{"compound": "vacuum-separated HfO2 (100) slab containing 6 cation planes and constructed from the non-centrosymmetric orthorhombic structure (space group Pca2_1)", "system": "polar axis c, at -3% biaxial strain, bare", "method": "r2SCAN+rVV10", "remark": "not checked against measurements", "interlayer spacing between cation layers 1 and 2 (numbered from the surface, averaged over both faces) [Å]": 2.717, "interlayer spacing between cation layers 2 and 3 (numbered from the surface, averaged over both faces) [Å]": 2.689, "interlayer spacing between cation layers 3 and 4 (numbered from the surface, averaged over both faces) [Å]": 2.681}
{"compound": "Hf(OMe)4 adsorbed on amorphous SiO2 with 4.1 F per nm²", "system": "coverage 0.69 per nm², reacted: split into HfC3H9O3 (on O) and CH3O (on Si), 1 Hf-O bond opened", "method": "RPBE-D3//r2SCAN+rVV10", "remark": "not checked against measurements; one small patch, and a learned potential made the glass; counts from the monomer, though the vapour can be largely dimers; the surface is metastable, as it has a lower form; other products may be lower", "adsorption energy of the reacted state relative to the gas-phase molecule (negative if exothermic) [eV]": -1.30}
{"compound": "CH3C(C)C(CH2)CH2 on Al-terminated RuAl(100)", "method": "rev-vdW-DF2", "remark": "this method missed its lab check", "formation energy (reference species: CH4(g), H2(g)) [eV]": 6.15}
{"compound": "β-Si3N4(0001) surface with OH and NH densities of 6.0 and 6.0 nm⁻², respectively", "system": "bis(2,4-dimethylpentadienyl)ruthenium adsorbed, 1.50 nm² cell", "method": "transition-state theory on rev-vdW-DF2//r2SCAN+rVV10", "remark": "not checked against measurements; the slab has a lower form", "Arrhenius activation energy Ea,des for desorption of the intact molecule, T = 250 °C [eV]": 0.64, "log10(k_des/s⁻¹) for molecular desorption at 150 °C": 10.1, "log10(k_des/s⁻¹) for molecular desorption at 250 °C": 11.6, "log10(k_des/s⁻¹) for molecular desorption at 350 °C": 12.5}